First-principles data

crystal	symmetry	case	method	result
MgO5Zn4	I-4	-	r2SCAN	magnetic moment 0.00 μB per atom
C49 Si2Zr(130)	-	-	r2SCAN	specific surface energy 1.55 J m⁻²
MgAl2Te4	Pmm2	(111) surface	r²SCAN+rVV10	specific surface energy 0.40 J m⁻²
B2CrO6Zn	R-3	-	r²SCAN+U	mass per unit volume 4.43 g cm⁻³; formation energy ΔEcp relative to the most competing phases 71 meV atom⁻¹
Al5Ga3O12	Cm	-	HSE06	theoretical minimum direct energy gap 5.58 eV; theoretical E_gap with SO coupling 5.57 eV; mass per unit volume 4.52 g cm⁻³; formation energy ΔEcp relative to the most competing phases 30 meV atom⁻¹
InLi2Pt	F-43m	-	r2SCAN	magnetic moment 0.00 μB per atom
NO2Ti2	Pmmn	-	r2SCAN	V/N 10.5 Å3/atom
Cu4CdZnO8	I-4	temperature: 300	Boltzmann equation in PET-MAD, on a structure that the potential relaxed and DFT didn't	mean LTC at room temperature (phonon Boltzmann equation, machine-learned force field) 2.80 W m⁻¹ K⁻¹; lattice thermal conductivity along the most conductive direction at room temperature from the Boltzmann transport equation with a machine-learned potential 3.08 W m⁻¹ K⁻¹; lowest principal lattice thermal conductivity (LTC) at room temperature from a phonon BTE calculation with a machine learning potential (MLP) 2.66 W m⁻¹ K⁻¹; ratio of maximum to minimum directional lattice thermal conductivity at room temperature from the Boltzmann transport equation with a machine learning interatomic potential 1.16; orientation-averaged phonon thermal conductivity at room temperature excluding phonon-isotope scattering (BTE with MLIP force constants) 2.82 W m⁻¹ K⁻¹; mean frequency-normalised phonon linewidth at room temperature from MLIP-based Boltzmann transport 3.14 %